Li2BAsO4 in No. 7 was studied in PBEsol, where its formation energy equals -2.0 eV/atom. LaNaGeI3Br3 in No. 143 was studied in PBE, where its mass per unit volume equals 4.76 g/cm^3, its decomposition energy ΔE_d (compound minus competing phases) equals 83 meV atom⁻¹ and its cohesive energy per atom equals 3.12 eV/atom. LaPS in No. 62 was studied in HSE06, where its magnetic moment per atom equals 0.0 μB/atom. Within r2SCAN, PbAlO(BO3) in Pnma (temperature: 300) is found to have a lattice contribution to the thermal conductivity at 300 K, maximized over direction (Boltzmann equation, r2SCAN functional) of 6.39 W/(m·K), an average lattice thermal conductivity κ_L at 300 K without isotope scattering (Boltzmann transport equation, r2SCAN) of 5.02 W/(m·K), a relative weight of four-phonon processes in the scattering of heat-conducting phonons at 300 K (r2SCAN Boltzmann transport) of 5 % and a Λ_50 at 300 K (phonon BTE, r2SCAN) of 41.3 nm. ReMg4N5 in No. 87 was studied in r2SCAN+rVV10, where its formation energy equals -0.8 eV/atom. Within PET-OMat, anharmonic (SCPH), static frequency at 300 K (on a structure that the potential relaxed and DFT didn't), double perovskite LaNaCs2Cl6 (temperature: 300) is found to have a lowest static optical phonon frequency at Γ (SCPH, ML potential, 300 K) of -8 cm^-1. HCl in No. 193 was studied in r2SCAN+rVV10, where its formation energy equals -0.6 eV/atom. K3NpO4(OH)2 in Pccn was studied in harmonic phonons in HSE06 (as a correction to r2SCAN's), where its wavenumber of the lowest-lying q = 0 optical phonon at the HSE06 level (negative for an unstable mode) equals 40 cm^-1, its mean phonon wavenumber at the HSE06 level equals 508 cm^-1, its maximum phonon frequency (HSE06) equals 3748 cm^-1, its zero-point vibrational energy calculated with HSE06 equals 94.5 meV atom⁻¹, its HSE06 rms displacement of Np along one axis at 0 K equals 0.0316 angstrom and its average vibrational frequency of Np (HSE06) equals 167 cm^-1.